DFT results

formula & symmetry & case & theory & remark & result \\
\hline
Ta$_3$NbO$_{10}$ & Pm, no. 6 & - & MACE-MPA-0 (machine-learned potential) & - & ΔE$_{mix}$ vs. Pbam Ta$_2$O$_5$ and Pbam Nb$_2$O$_5$ -0.356 meV per atom \\
InGa$_5$Sc$_2$N$_8$ & P$\bar{4}$2m, no. 111 & - & HSE & - & calculated max. energy gap near E$_F$ 3.271 eV; calculated energy gap between occupied and unoccupied states 3.271 eV \\
LiAgNb$_2$O$_6$ & R3, no. 146 & - & PET-OMAD-S (machine-learned potential) & - & ΔE$_{mix}$ vs. R$\bar{3}$ AgNbO$_3$ and R$\bar{3}$ LiNbO$_3$ 12.08 meV per atom \\
Co$_3$NiFe$_8$ & Pm$\bar{3}$m, no. 221 & neutral iron-on-cobalt antisite defect, pure-element reservoirs, 24-atom supercell & r²SCAN & doubtful: it includes the strain energy of another functional's geometry & formation energy E$_f$ 0.95 eV \\
Zr$_3$TiO$_8$ & I$\bar{4}$2m, no. 121 & substitutional niobium on the zirconium site (8-fold site), on 1 of 12 sublattice sites & r²SCAN & - & net spin magnetisation per cell 0.999 Bohr magnetons \\
VO2 & - & (100) film, about 9 Å thick & GGA-PBE & - & calculated energy band gap 0.00 eV \\
NbW$_2$(100) surface & Fmmm, no. 69 & d$_{slab}$ = 8.0 Å & vdW-DF-cx & doubtful: it includes the strain energy of another functional's geometry & E$_{surf}$ 3.89 J/m2 \\
Mo3TlTe3 & P63/m & (10-10) surface, 8.2 Å film & HSE & - & electron work function 3.89 eV \\